{"compound": "polar Pca2₁ phase of HfO₂ with 12.5 cat.% Sc and 12.5 cat.% Nb", "system": "0 GPa, Hf₂₄Sc₄Nb₄O₆₄ quasirandom supercell, single configuration", "method": "HSE06", "mean static permittivity (at fixed strain)": 23.3, "static permittivity along the long axis a (at fixed strain)": 20.3, "static permittivity along b (at fixed strain)": 25.1, "static permittivity along the polar axis c (at fixed strain)": 24.4}
{"compound": "fluorite calcium difluoride", "system": "complex formed by a fluorine interstitial and interstitial hydrogen, charge 0, atom: F with 1 H at 1.00 Å, 8 F at 2.32 to 2.47 Å and 5 Ca at 2.63 to 2.85 Å, part of the defect", "method": "HSE06 ΔSCF on r2SCAN geometries", "remark": "such values missed their lab check, which had only other elements", "core-level F 1s binding-energy shift (relative to the perfect crystal) [eV]": 1.92}
{"compound": "4H-carborundum", "system": "interstitial tungsten, 4H polytype, charge 0, atom: Si with 4 C at 1.78 to 1.88 Å, 4.0 Å from the defect", "method": "PBEsol ΔSCF on r2SCAN geometries", "remark": "such values missed their lab check; the frozen core may make Si's shifts 10 to 20% too large", "core-level Si 2p binding-energy shift (relative to the same site in the perfect crystal) [eV]": -0.23, "core-level Si 2p binding-energy shift (relative to the mean over Si's sites in the perfect crystal) [eV]": -0.25}
{"compound": "amorphous In-Zn oxide (In:Zn = 1:1)", "system": "O atom (bonded to 1 In and 3 Zn; 2.77 Å from the defect) at interstitial H (charge -1; as H on metal; nearest metals Zn at 1.7 Å, Zn at 1.8 Å, In at 2.8 Å, Zn at 2.9 Å and Zn at 3.1 Å)", "method": "r²SCAN", "remark": "such values missed their lab check; a learned potential made the glass; usually not the lowest form at this charge", "quadrupole coupling C_Q of ¹⁷O [MHz]": -2.28, "field-gradient asymmetry η": 0.80}
{"compound": "Cl/Si(001)-(2×1)", "system": "band of the antisymmetric Si-Cl stretch of Cl bonded to Si (2 modes per cell) at the reacting site after the step SiCl2(g) + Cl* → SiCl3* (at a surface Ge atom next to Si), simulation cell of 2.4 nm²", "method": "PBEsol", "remark": "not checked against measurements; the product may have lower forms; rough, from few k-points", "infrared intensity (per cell, summed over both in-plane directions) [km/mol]": 240}
{"compound": "perovskite compound LaLuO₃", "system": "(001) thin film at a biaxial misfit strain of 0%, Pnma symmetry, a ≤ b in pseudocubic notation", "method": "PBEsol", "remark": "the same calculation in PBEsol on the r2SCAN+rVV10 structure missed its lab check", "optical permittivity along a": 4.71, "optical permittivity along b": 4.50, "optical permittivity along c": 4.71}
{"compound": "reaction Hf(N(CH3)2)(NH2)* → Hf(N(CH3)2)(NH)* + H* on Hf/N-terminated HfN(100)", "method": "r2SCAN+rVV10//rev-vdW-DF2", "remark": "the same calculation in rev-vdW-DF2 missed its lab check; the program warned about an electronic state; the barrier may be too low, as DFT didn't follow the whole path", "activation barrier from the adsorbed reactant [eV]": 0.84}
{"compound": "(001)-oriented SrTiO₃/BaZrO₃ perovskite superlattice", "system": "1 and 1 cation planes in turn, stress-free, space group Pc, pseudocubic axes a ≤ b", "method": "r2SCAN+rVV10", "remark": "not checked against measurements; the cell is polar, so this may be a frozen ferroelectric's response; omits the quantum motion that keeps real SrTiO3 non-polar", "ionic polarization from formal charges [μC/cm²]": 17.2}